{"formula": "clean silicon (001) 2×1 surface under an equibiaxial in-plane strain of +3.0%", "case": "neutral Al atom on Si's site, A = 2.51 nm² per surface cell", "xc": "r2SCAN+rVV10", "remark": "a bare dimer is flat rather than buckled in some state; on this stretched face a flat dimer may be lower; the reference has a trapped carrier, so it depends on that one's depth", "average Al–host bond length for Al in the second atomic layer [Å]": 2.49, "average Al–host bond length for Al in the sixth atomic layer [Å]": 2.45}